zinc-blende GaAs [F-43m], B on Ga's site next to Mg on Ga's site, charge -1, Cs symmetry, local vibrational mode: the 2nd highest of 6 by r2SCAN meta-GGA => mode kinetic energy fraction on the defect B 0.94, fraction of the mode's kinetic energy on one As atom 2.15 Å from the defect B atom 0.02, tilt of the defect B atom's oscillation direction away from ⟨100⟩ 9 degrees
aqueous conversion of [Te(C4H3O6)(OH)4]⁻ (octahedral, singlet, ligand bound by 2 alcohol O, protonated at carboxyl O) to [Te(C4H3O6)(OH)4]⁻ (octahedral, singlet, ligand bound by 1 alcohol O and 1 carboxyl O, protonated at alcohol O), ligand, in any protonation state: L-tartrate by LC-ωPBE-D3(BJ)/SMD//B3LYP-D4 with no outer waters (remark: not checked against measurements) => standard Gibbs energy change (ΔG°, 25 °C) -0.5 kJ mol⁻¹
tetragonal P42/nmc HfO2 in which N replaces 3.12% and H replaces 3.12% of the anions, stress-free, Hf32O60N2H2 cell by r2SCAN+rVV10 => volume per cation 32.90 Å3
In-Ga-Zn oxide (amorphous, 5:1:6 metal atomic ratio), Zn atom (bonded to 4 O; 3.93 Å from the defect) at an O vacancy holding one H (charge -1; as H on metal; the missing O was bonded to 2 In and 1 Ga; nearest metals Ga at 1.6 Å, In at 1.7 Å, In at 2.4 Å, Zn at 3.3 Å and Zn at 3.7 Å) by r2SCAN meta-GGA (remark: such values missed their lab check; a learned potential made the glass; it may ionize in a larger cell; metals trap two of the electrons, and in HSE06 such forms are almost never as stable as charge +1) => C_Q(⁶⁷Zn) 25.8 MHz, asymmetry parameter η of the electric field gradient tensor 0.82